Compound	Space group	System	Method	Remark	²⁹Si isotropic hyperfine coupling constant [MHz]	Anisotropic ²⁹Si hyperfine constant b (A∥ = a + 2b) [MHz]
4H-carborundum	P6₃mc	Ir interstitial defect, 4H polytype, charge +2, spin 1/2, about Cs symmetry, nucleus: Si with 4 C at 1.86 to 1.88 Å, 4.03 Å from the atom with the most spin	PBEsol on HSE06 geometries	this charge is never the stable one; sensitive to the k-mesh; the isotropic part lacks core polarization	-63.8	-7.36